- a-Al$_{2}$O$_{3}$ with OH coverage of 7.2 nm⁻², C atom (bonded to H and 2 C; one of 5 alike) of intact adsorbed aniline, adsorbate coverage of 0.90 per nm²: HSE06 ΔSCF on r2SCAN+rVV10 geometries (remark: not checked against measurements; one small patch, and a learned potential made the glass; the surface is metastable, as it has a lower form) core-level C 1s binding-energy shift (relative to C bonded to H and 2 C in gaseous aniline, 1.39 and 1.40 Å from its heavy neighbours) 0.35 eV
- cubic CoSi in P2$_{1}$3, (310)-oriented surface, outer planes as cut: Si/Si/Co/Si at depths of 0.0/0.2/0.3/0.6 Å: optB88-vdW//rev-vdW-DF2 (remark: not checked against measurements) surface energy (at mid-range chemical potentials) 2.11 J/m²
- W at the bcc Mo Σ3(110) twist grain boundary, 1 solute atom per 0.84 nm²: r2SCAN meta-GGA (remark: not checked against measurements) free-surface segregation energy from a substitutional site in bulk Mo (negative if bound) (solute at its most stable site on either fracture surface) 0.01 eV
- H_i defect in amorphous Ga-Zn oxide, cation ratio Ga:Zn = 2:1, E$_{F}$ at CBM, ½H$_{2}$ as reference state, 168-atom structure no. 4: HSE06 hybrid DFT (remark: a learned potential made the glass; the activation energy is too high, to judge by measurements) lowest formation energy plus long-range migration barrier (charge +1) 0.93 eV
- orthorhombic ZrSb$_{2}$ in Pnnm, relaxed using the r2SCAN functional, c the shortest axis and b the longest: r2SCAN + Boltzmann transport with a constant relaxation time (remark: this method missed its lab check on Hall coefficients for a constant mean free path; the mean Hall coefficient's sign depends on the scattering that is assumed; so anisotropic that a polycrystal's value can lie far from the mean) ordinary weak-field Hall coefficient at 295 K (negative if electron-like) (field along a) -18.4 ×10⁻¹⁰ m³/C, ordinary weak-field Hall coefficient at 295 K (negative if electron-like) (field along b) -10.2 ×10⁻¹⁰ m³/C, ordinary weak-field Hall coefficient at 295 K (negative if electron-like) (field along c) -56.2 ×10⁻¹⁰ m³/C, ordinary weak-field Hall coefficient at 295 K (negative if electron-like) (averaged over directions) -28.2 ×10⁻¹⁰ m³/C
- bare monoclinic HfO2(-111), etch step NF3(g) → F (on 1 Hf) + NF2 (on 1 Hf) (NF3 breaking its N-F bond), 1.31 nm² cell: rev-vdW-DF2//r2SCAN+rVV10 (remark: not checked against measurements) activation barrier (from the adsorbed state) 0.20 eV, transition-state energy (relative to the separated reactants) -0.13 eV, reverse barrier 0.45 eV, overall barrier (largest rise from any state to a later one) 0.20 eV
- non-crystalline InGaZnO$_{4}$, O atom (bonded to 2 In and 1 Ga; 3.98 Å from the defect) at interstitial H (charge +1; as a hydroxyl; nearest metals Ga at 2.4 Å, Ga at 2.6 Å, In at 2.7 Å, In at 2.8 Å and In at 2.8 Å): LAK on r2SCAN geometries (remark: such values missed their lab check; a learned potential made the glass) quadrupole coupling C_Q of ¹⁷O 3.32 MHz
- polar orthorhombic (Pca21) Hf$_{0.5}$Zr$_{0.5}$O$_{2}$ with In on 12.5% of the cation sites and Nb on 12.5% of the cation sites, no applied stress, random alloy modelled by one Hf$_{12}$Zr$_{12}$In$_{4}$Nb$_{4}$O$_{64}$ SQS, single-domain, axis convention: 1 the longest axis, 3 parallel to P on the fluorite-referenced branch: r2SCAN+rVV10 (remark: not checked against measurements) elastic constant C44 87 GPa, elastic constant C55 82 GPa, elastic constant C66 121 GPa